Computed values

Within HISS, a Si dangling bond (backed by two N and one O) with added F near the interface of Si4O5N2 on Si(001) (1.9 Å into the amorphous Si4O5N2 from interface 1) (remark: one site in one model; shallow levels aren't counted; a lower structure may be missing) is found to have a stable charge state throughout the Si band gap of 0.00 e.
Within HISS, oxygen vacancy near the SiO<sub>2</sub>/Si(111) interface (5.1 Å into the amorphous SiO2 from interface 2, at a site bonded to 2 Si) (remark: one site in one model; shallow levels aren't counted) is found to have a stable charge state throughout the Si band gap of 0.00 e.
a Si dangling bond (backed by three Si) with added H near the interface of HfO2 on Si(001) (0.7 Å into the Si from interface 2, the lower (001) face of Si against HfO2) was studied in DFT (r2SCAN) (remark: one site in one model; shallow levels aren't counted; a lower structure may be missing), where its stable charge state throughout the Si band gap equals 0.00 e.
Within TASK, nitrogen vacancy near the Si<sub>2</sub>N<sub>2</sub>O/Si(001) interface (4.6 Å into the amorphous Si2N2O from interface 2, at a site bonded to 3 Si) (remark: one site in one model; shallow levels aren't counted) is found to have a stable charge state throughout the Si band gap of 1 e.
Within HISS, a Si dangling bond (backed by two Si and one O) with added Cl near the interface of La-doped HfO2/SiO2 on Si(001) (0.4 Å into the Si from interface 4, the lower (001) face of Si against SiO2) (remark: one site in one model; shallow levels aren't counted; a lower structure may be missing) is found to have a stable charge state throughout the Si band gap of 0.00 e.
a Si dangling bond (backed by two Si and one O) near the interface of Hf0.5Zr0.5O2/SiO2 on Si(001) (0.5 Å into the Si from interface 4, the lower (001) face of Si against SiO2) was studied in DFT (r2SCAN) (remark: one site in one model; shallow levels aren't counted), where its stable charge state throughout the Si band gap equals 0.00 e.